DFT results

magnesium scandium zirconium oxide (MgSc2ZrO6) in R3, rhombohedral by DFT (r2SCAN) (remark: doubtful) => hole mass (harmonic mean over directions) 2.919 m_e
K4Cd4As2BiSb in I4mm, on the lattice of K4Mg4As2BiSb by DFT (r2SCAN) => calculated band gap 0.43 eV
lead germanide (PbGe7) in P-4m2, tetragonal by PET-OMat-S (machine-learned potential) => shear modulus (Hill average) 30.14 GPa, Young's modulus (Hill average) 75.21 GPa, elastic constant C11 92.42 GPa, elastic constant C12 20.57 GPa, elastic constant C13 35.55 GPa, elastic constant C33 78.49 GPa
CoNi2Pt3Al6 intermetallic in Pm, monoclinic, on the lattice of CoNi2Cu3Al6 by DFT (r2SCAN) => net magnetic moment 0.09 μB/atom
Fe4Pd4Co5 intermetallic in I4/m, tetragonal by DFT (PBEsol) => density 9.911 g/cm³, mean distance to the nearest neighbour 2.455 Å, lattice constant a 9.341 Å, lattice constant c 3.625 Å, mean distance from the Co site to its 12 nearest neighbours 2.532 Å
C38H40Cl6N6O2S2 in P-1, triclinic by rVV10 => hole mass (harmonic mean over directions) 0.990 m_e
cubic perovskite BiBaO3, at 2 GPa by DFT (LDA) => density of states within about 0.2 eV of the Fermi level 0.153 states/eV per atom, shear modulus (Hill average) 67.46 GPa, Young's modulus (Hill average) 173.3 GPa, elastic constant C11 273.9 GPa, elastic constant C12 64.20 GPa, elastic constant C44 49.84 GPa
UGe2 in Cmmm by WC => net magnetic moment 0.53 μB/atom; vs experimental value: saturation moment per atom = 0.493 μB (orthorhombic, ordered moment)